Task: estimate the PET-OMat-S (machine-learned potential) result for NbTa₃Si₄C₈ [I-4m2].
Answer: incompressibility 187 GPa

Q: What does PBE+D3(BJ) give for ordered Hf₀.₅Zr₀.₅Se₂ [P2/m]?
A: The incompressibility is 37 GPa.

Task: estimate the r2SCAN meta-GGA result for InAl₂Ga₃N₆ [P31m].
Answer: incompressibility 191 GPa

Task: estimate the PET-OMat-S (machine-learned potential) result for GaBP₂ [R3m].
Answer: incompressibility 104 GPa

Task: estimate the r2SCAN meta-GGA result for ordered Sc₀.₇₅In₀.₂₅N [Pm-3m].
Answer: incompressibility 206 GPa

Q: What does DFT-LDA give for ordered Sn₀.₅₆₂₅Si₀.₄₃₇₅ [Cm]?
A: The incompressibility is 63 GPa.

Q: What does DFT (PBE) give for HfSnGe2O8 [C222]?
A: The incompressibility is 159 GPa.

Task: estimate the DFT (PBEsol) result for Al2AsSb [P3m1].
Answer: incompressibility 61 GPa